[HSE06] Au₃Ru (Cmmm): calculated bandgap energy = 0.00 eV